Relaxed structures from a DFT study of CH3O adsorbed on Ru(0001) precovered with 2.9 tmm per nm²

They can include metastable forms and reference structures, such as a clean host or a free molecule. Learned potentials proposed many of the starting structures, and made any amorphous part.

A slab (C13H21ORu64), relaxed in rev-vdW-DF2 with the first 32 atoms held:
99
Lattice="10.8425 0 0 -5.4212 9.3898 0 0 0 22.5" pbc="T T F"
Ru 0 1.565 6
Ru 2.711 1.565 6
Ru 5.421 1.565 6
Ru 8.132 1.565 6
Ru -1.355 3.912 6
Ru 1.355 3.912 6
Ru 4.066 3.912 6
Ru 6.777 3.912 6
Ru -2.711 6.26 6
Ru 0 6.26 6
Ru 2.711 6.26 6
Ru 5.421 6.26 6
Ru -4.066 8.607 6
Ru -1.355 8.607 6
Ru 1.355 8.607 6
Ru 4.066 8.607 6
Ru 1.355 0.783 8.138
Ru 4.066 0.783 8.138
Ru 6.777 0.783 8.138
Ru 9.487 0.783 8.138
Ru 0 3.13 8.138
Ru 2.711 3.13 8.138
Ru 5.421 3.13 8.138
Ru 8.132 3.13 8.138
Ru -1.355 5.477 8.138
Ru 1.355 5.477 8.138
Ru 4.066 5.477 8.138
Ru 6.777 5.477 8.138
Ru -2.711 7.825 8.138
Ru 0 7.825 8.138
Ru 2.711 7.825 8.138
Ru 5.421 7.825 8.138
Ru 0.005 1.57 10.266
Ru 2.707 1.567 10.278
Ru 5.434 1.56 10.259
Ru 8.14 1.562 10.267
Ru -1.35 3.903 10.295
Ru 1.355 3.895 10.258
Ru 4.066 3.906 10.263
Ru 6.791 3.9 10.263
Ru -2.713 6.256 10.255
Ru 0.005 6.261 10.254
Ru 2.717 6.265 10.26
Ru 5.431 6.259 10.262
Ru -4.067 8.619 10.264
Ru -1.345 8.617 10.258
Ru 1.36 8.613 10.291
Ru 4.073 8.617 10.264
Ru 4.061 0.808 12.306
Ru 5.4 3.143 12.343
Ru -1.38 5.509 12.309
Ru 1.384 5.528 12.327
Ru 4.086 5.484 12.282
Ru 6.763 5.466 12.291
Ru -2.666 7.82 12.297
Ru -0.037 7.824 12.316
Ru 2.73 7.822 12.305
Ru 5.439 7.771 12.336
Ru 9.504 0.744 12.375
Ru 1.381 0.757 12.367
Ru 6.764 0.765 12.371
Ru 8.139 3.127 12.373
Ru -0.01 3.181 12.385
Ru 2.711 3.162 12.365
O -1.442 7.069 13.939
C 9.706 0.174 14.464
C 1.36 0.355 14.496
C 6.573 0.918 14.522
C 6.679 2.367 14.5
C 5.456 3.119 14.491
C 7.924 3.098 14.524
C 2.58 3.642 14.477
C 0.074 3.789 14.479
C 1.372 4.446 14.47
C 1.519 5.874 14.475
C 5.628 7.476 14.486
C 5.589 8.913 14.471
H 5.583 0.565 14.846
H 3.441 4.225 14.816
H -0.754 4.441 14.776
H 2.493 6.249 14.81
H 0.686 6.487 14.809
H 6.568 6.999 14.782
H 3.489 8.87 14.772
H -3.152 9.245 14.849
H 4.601 2.566 14.88
H 5.53 4.14 14.89
H 7.821 4.128 14.896
H 4.745 6.974 14.897
H 7.375 0.38 15.024
H 9.666 1.103 15.044
H 1.209 1.317 14.994
H 8.776 2.588 14.966
H 2.51 2.687 15.009
H 0.053 2.842 15.034
C -1.594 7.149 15.349
H -2.605 6.829 15.654
H -1.43 8.185 15.693
H -0.869 6.492 15.857

A slab (C13H21ORu64), relaxed in rev-vdW-DF2 with the first 32 atoms held:
99
Lattice="10.8425 0 0 -5.4212 9.3898 0 0 0 22.5" pbc="T T F"
Ru 0 1.565 6
Ru 2.711 1.565 6
Ru 5.421 1.565 6
Ru 8.132 1.565 6
Ru -1.355 3.912 6
Ru 1.355 3.912 6
Ru 4.066 3.912 6
Ru 6.777 3.912 6
Ru -2.711 6.26 6
Ru 0 6.26 6
Ru 2.711 6.26 6
Ru 5.421 6.26 6
Ru -4.066 8.607 6
Ru -1.355 8.607 6
Ru 1.355 8.607 6
Ru 4.066 8.607 6
Ru 1.355 0.783 8.138
Ru 4.066 0.783 8.138
Ru 6.777 0.783 8.138
Ru 9.487 0.783 8.138
Ru 0 3.13 8.138
Ru 2.711 3.13 8.138
Ru 5.421 3.13 8.138
Ru 8.132 3.13 8.138
Ru -1.355 5.477 8.138
Ru 1.355 5.477 8.138
Ru 4.066 5.477 8.138
Ru 6.777 5.477 8.138
Ru -2.711 7.825 8.138
Ru 0 7.825 8.138
Ru 2.711 7.825 8.138
Ru 5.421 7.825 8.138
Ru 0.005 1.57 10.266
Ru 2.707 1.567 10.278
Ru 5.434 1.56 10.259
Ru 8.14 1.562 10.267
Ru -1.35 3.903 10.295
Ru 1.354 3.895 10.258
Ru 4.066 3.906 10.263
Ru 6.791 3.9 10.263
Ru -2.714 6.256 10.255
Ru 0.005 6.261 10.254
Ru 2.716 6.265 10.26
Ru 5.431 6.259 10.262
Ru -4.067 8.619 10.264
Ru -1.346 8.617 10.258
Ru 1.359 8.613 10.291
Ru 4.073 8.617 10.264
Ru 4.061 0.808 12.306
Ru 5.399 3.143 12.343
Ru -1.381 5.509 12.309
Ru 1.383 5.528 12.327
Ru 4.086 5.484 12.282
Ru 6.762 5.466 12.291
Ru -2.666 7.82 12.297
Ru -0.038 7.824 12.316
Ru 2.73 7.823 12.305
Ru 5.438 7.771 12.336
Ru 9.503 0.744 12.375
Ru 1.38 0.757 12.368
Ru 6.763 0.765 12.371
Ru 8.138 3.127 12.373
Ru -0.011 3.181 12.385
Ru 2.71 3.162 12.365
O -1.443 7.071 13.939
C 9.703 0.174 14.464
C 1.357 0.354 14.497
C 6.57 0.921 14.521
C 6.677 2.369 14.499
C 5.454 3.122 14.491
C 7.922 3.1 14.524
C 2.577 3.641 14.477
C 0.07 3.788 14.478
C 1.368 4.444 14.47
C 1.514 5.873 14.476
C 5.624 7.476 14.486
C 5.585 8.913 14.471
H 5.579 0.569 14.846
H 3.437 4.225 14.816
H -0.757 4.441 14.775
H 2.488 6.249 14.812
H 0.681 6.484 14.811
H 6.562 6.998 14.784
H 3.485 8.87 14.771
H -3.156 9.245 14.85
H 4.599 2.569 14.881
H 5.528 4.143 14.889
H 7.819 4.13 14.895
H 4.74 6.974 14.896
H 7.371 0.382 15.024
H 9.662 1.103 15.044
H 1.206 1.316 14.994
H 8.773 2.589 14.966
H 2.507 2.686 15.009
H 0.048 2.842 15.034
C -1.592 7.155 15.35
H -2.611 6.863 15.655
H -1.401 8.187 15.693
H -0.885 6.479 15.857

A slab (C13H21ORu64), relaxed in rev-vdW-DF2 with the first 32 atoms held:
99
Lattice="10.8425 0 0 -5.4212 9.3898 0 0 0 22.5" pbc="T T F"
Ru 0 1.565 6
Ru 2.711 1.565 6
Ru 5.421 1.565 6
Ru 8.132 1.565 6
Ru -1.355 3.912 6
Ru 1.355 3.912 6
Ru 4.066 3.912 6
Ru 6.777 3.912 6
Ru -2.711 6.26 6
Ru 0 6.26 6
Ru 2.711 6.26 6
Ru 5.421 6.26 6
Ru -4.066 8.607 6
Ru -1.355 8.607 6
Ru 1.355 8.607 6
Ru 4.066 8.607 6
Ru 1.355 0.783 8.138
Ru 4.066 0.783 8.138
Ru 6.777 0.783 8.138
Ru 9.487 0.783 8.138
Ru 0 3.13 8.138
Ru 2.711 3.13 8.138
Ru 5.421 3.13 8.138
Ru 8.132 3.13 8.138
Ru -1.355 5.477 8.138
Ru 1.355 5.477 8.138
Ru 4.066 5.477 8.138
Ru 6.777 5.477 8.138
Ru -2.711 7.825 8.138
Ru 0 7.825 8.138
Ru 2.711 7.825 8.138
Ru 5.421 7.825 8.138
Ru -1.354 8.612 10.243
Ru 0 1.574 10.27
Ru 2.715 1.574 10.272
Ru 5.424 1.579 10.266
Ru 8.137 1.573 10.262
Ru -1.356 3.908 10.265
Ru 1.353 3.91 10.261
Ru 4.076 3.914 10.277
Ru 6.782 3.915 10.27
Ru 0.001 6.249 10.269
Ru 5.428 6.243 10.258
Ru -2.711 6.251 10.283
Ru 2.725 6.253 10.268
Ru -4.06 8.604 10.261
Ru 1.358 8.605 10.274
Ru 4.071 8.61 10.261
Ru 6.784 0.741 12.331
Ru 1.357 0.81 12.291
Ru 4.042 0.753 12.315
Ru 9.485 0.784 12.298
Ru 2.719 3.133 12.311
Ru 1.393 5.487 12.342
Ru -0.009 7.833 12.294
Ru 2.71 7.826 12.291
Ru -2.667 7.861 12.308
Ru 5.427 7.89 12.334
Ru 0.02 3.115 12.374
Ru 5.392 3.105 12.376
Ru 8.118 3.106 12.377
Ru -1.356 5.465 12.362
Ru 4.072 5.525 12.364
Ru 6.789 5.53 12.382
O -1.645 8.801 13.996
C 4.188 6.161 14.444
C 6.702 0.516 14.487
C 6.619 1.953 14.481
C 5.366 2.691 14.507
C 7.87 2.693 14.487
C 0.24 3.282 14.524
C 0.134 4.73 14.495
C -1.114 5.459 14.508
C 1.352 5.49 14.489
C 6.687 6.124 14.472
C 5.448 6.888 14.458
C 5.427 8.322 14.486
H 4.488 2.121 14.829
H 8.697 2.071 14.85
H 1.23 2.929 14.848
H -1.007 6.497 14.848
H -3.283 6.702 14.787
H 3.347 6.793 14.758
H -4.518 8.842 14.822
H 4.498 8.792 14.831
H 0.403 9.337 14.788
H 7.64 0.107 14.882
H 2.214 4.95 14.882
H 1.266 6.514 14.875
H -0.561 2.747 15.033
H 7.817 3.642 15.025
H 5.428 3.66 15.011
H -1.957 4.954 14.971
H 4.198 5.217 15.005
H 6.616 5.178 15.023
H 2.58 0.537 15.292
C -2.068 9.137 15.313
H -2.474 8.248 15.826
H 4.207 0.122 15.904

A slab (C13H21ORu64), relaxed in rev-vdW-DF2 with the first 32 atoms held:
99
Lattice="10.8425 0 0 -5.4212 9.3898 0 0 0 22.5" pbc="T T F"
Ru 0 1.565 6
Ru 2.711 1.565 6
Ru 5.421 1.565 6
Ru 8.132 1.565 6
Ru -1.355 3.912 6
Ru 1.355 3.912 6
Ru 4.066 3.912 6
Ru 6.777 3.912 6
Ru -2.711 6.26 6
Ru 0 6.26 6
Ru 2.711 6.26 6
Ru 5.421 6.26 6
Ru -4.066 8.607 6
Ru -1.355 8.607 6
Ru 1.355 8.607 6
Ru 4.066 8.607 6
Ru 1.355 0.783 8.138
Ru 4.066 0.783 8.138
Ru 6.777 0.783 8.138
Ru 9.487 0.783 8.138
Ru 0 3.13 8.138
Ru 2.711 3.13 8.138
Ru 5.421 3.13 8.138
Ru 8.132 3.13 8.138
Ru -1.355 5.477 8.138
Ru 1.355 5.477 8.138
Ru 4.066 5.477 8.138
Ru 6.777 5.477 8.138
Ru -2.711 7.825 8.138
Ru 0 7.825 8.138
Ru 2.711 7.825 8.138
Ru 5.421 7.825 8.138
Ru 0.004 1.562 10.265
Ru 2.723 1.564 10.254
Ru 5.425 1.558 10.267
Ru 8.125 1.564 10.262
Ru -1.347 3.912 10.285
Ru 1.366 3.91 10.267
Ru 4.074 3.91 10.267
Ru 6.776 3.901 10.25
Ru -2.713 6.244 10.261
Ru 0.009 6.251 10.263
Ru 2.717 6.258 10.255
Ru 5.415 6.258 10.269
Ru -4.065 8.6 10.269
Ru -1.36 8.617 10.252
Ru 1.359 8.616 10.299
Ru 4.064 8.601 10.261
Ru 1.314 0.717 12.343
Ru 9.489 0.78 12.292
Ru 0.022 3.146 12.313
Ru 2.653 3.101 12.341
Ru -1.364 5.521 12.319
Ru 6.746 5.479 12.295
Ru -2.692 7.763 12.309
Ru -0.028 7.837 12.304
Ru 5.44 7.799 12.306
Ru 4.034 0.788 12.361
Ru 6.795 0.809 12.378
Ru 8.184 3.15 12.352
Ru 5.446 3.162 12.359
Ru 1.348 5.495 12.358
Ru 4.054 5.473 12.371
Ru 2.731 7.851 12.361
O -1.586 6.925 13.971
C 1.909 2.63 14.343
C 2.153 1.187 14.434
C 1.034 0.296 14.5
C 3.548 0.746 14.469
C 6.984 1.136 14.516
C 7.1 2.576 14.489
C 8.411 3.164 14.508
C 5.925 3.423 14.456
C 3.898 5.592 14.531
C 1.357 5.747 14.502
C 2.676 6.354 14.502
C 2.749 7.788 14.517
H 0.854 2.893 14.574
H 6.141 4.465 14.733
H 0.57 6.449 14.796
H -4.204 8.649 14.805
H 0.089 0.708 14.872
H 7.897 0.673 14.894
H 9.221 2.512 14.86
H -2.357 4.183 14.889
H 4.758 6.145 14.93
H 3.678 8.212 14.919
H 1.849 8.259 14.908
H -1.713 9.129 14.861
H 6.082 0.728 14.984
H 4.203 1.47 14.963
H 5.056 3.042 15.005
H 2.577 3.245 14.963
H 3.818 4.591 14.951
H 1.266 4.79 15.016
H -3.043 6.192 15.271
C -2.035 6.644 15.291
H -1.337 5.95 15.789
H -2.084 7.571 15.888

A slab (C13H21ORu64), relaxed in rev-vdW-DF2 with the first 32 atoms held:
99
Lattice="10.8425 0 0 -5.4212 9.3898 0 0 0 22.5" pbc="T T F"
Ru 0 1.565 6
Ru 2.711 1.565 6
Ru 5.421 1.565 6
Ru 8.132 1.565 6
Ru -1.355 3.912 6
Ru 1.355 3.912 6
Ru 4.066 3.912 6
Ru 6.777 3.912 6
Ru -2.711 6.26 6
Ru 0 6.26 6
Ru 2.711 6.26 6
Ru 5.421 6.26 6
Ru -4.066 8.607 6
Ru -1.355 8.607 6
Ru 1.355 8.607 6
Ru 4.066 8.607 6
Ru 1.355 0.783 8.138
Ru 4.066 0.783 8.138
Ru 6.777 0.783 8.138
Ru 9.487 0.783 8.138
Ru 0 3.13 8.138
Ru 2.711 3.13 8.138
Ru 5.421 3.13 8.138
Ru 8.132 3.13 8.138
Ru -1.355 5.477 8.138
Ru 1.355 5.477 8.138
Ru 4.066 5.477 8.138
Ru 6.777 5.477 8.138
Ru -2.711 7.825 8.138
Ru 0 7.825 8.138
Ru 2.711 7.825 8.138
Ru 5.421 7.825 8.138
Ru 2.716 1.559 10.249
Ru 2.717 6.261 10.248
Ru 0.015 1.566 10.256
Ru 5.412 1.561 10.267
Ru 8.124 1.563 10.26
Ru -1.345 3.899 10.267
Ru 1.353 3.899 10.287
Ru 4.07 3.905 10.264
Ru 6.775 3.915 10.271
Ru -2.699 6.264 10.263
Ru 0.002 6.257 10.268
Ru 5.43 6.253 10.277
Ru -4.052 8.607 10.273
Ru -1.352 8.608 10.265
Ru 1.353 8.604 10.283
Ru 4.062 8.6 10.268
Ru 1.319 0.733 12.343
Ru 6.774 0.801 12.308
Ru 9.42 0.758 12.341
Ru 8.116 3.14 12.29
Ru -1.362 5.43 12.342
Ru 1.375 5.47 12.311
Ru 4.034 5.505 12.315
Ru 6.777 5.48 12.301
Ru 2.714 7.767 12.319
Ru 5.464 7.826 12.312
Ru 4.1 0.799 12.364
Ru -0.043 3.076 12.369
Ru 2.7 3.108 12.353
Ru 5.447 3.182 12.354
Ru -2.709 7.81 12.37
Ru 0.008 7.812 12.363
O 2.949 6.344 13.977
C 0.497 0.239 14.316
C 10.174 1.121 14.432
C 8.85 0.585 14.485
C 4.504 1.194 14.456
C -0.486 2.572 14.457
C 4.288 2.632 14.479
C 2.918 3.107 14.496
C 5.435 3.501 14.514
C -1.383 5.437 14.492
C -1.361 6.873 14.496
C -0.067 7.532 14.508
C -2.622 7.579 14.518
H 5.675 8.566 14.543
H 5.533 0.925 14.741
H 8.055 1.258 14.825
H -1.388 3.072 14.827
H 5.265 4.542 14.808
H 0.743 6.859 14.812
H 3.297 8.94 14.798
H 1.371 0.528 14.92
H 2.223 2.379 14.92
H 2.75 4.116 14.876
H -2.302 4.979 14.88
H -0.472 4.968 14.869
H -3.462 6.969 14.878
H 3.771 0.623 15.038
H 0.399 2.929 14.999
H 6.344 3.074 14.953
H -0.021 8.491 15.022
H -2.61 8.565 14.979
C 3.354 6.554 15.326
H 4.34 7.049 15.366
H 2.614 7.184 15.85
H 3.428 5.594 15.863
